DFT results

Within r2SCAN+rVV10, the reaction CoCp(CO)2 → Co(CO)2* + C5H5* (CoCp(CO)2 = dicarbonyl(cyclopentadienyl)cobalt) on amorphous HfO<sub>2</sub> surface with an OH density of 6.7 nm⁻² (in-plane cell area 1.19 nm²) (remark: one patch of a glass that a learned potential made) is found to have a length of the new Co-O bond in the product of 1.89 Å and a length of the new C-Hf bond in the product of 2.64 Å.
Within r2SCAN+rVV10, the reaction O-H* + Co(iPr-amd)2 → O-Co(iPr-amd)* + HiPr-amd (Co(iPr-amd)2 = bis(N,N'-diisopropylacetamidinato)cobalt) on amorphous SiO<sub>2</sub> with a methylated surface, used as a model of SiOCH, having 2.8 Si-CH<sub>3</sub> and 1.4 OH per square nanometer (in-plane cell area 1.45 nm²) (remark: one patch of a glass that a learned potential made; the slab may have a lower form) is found to have a length of the new Co-O bond in the product of 1.80 Å.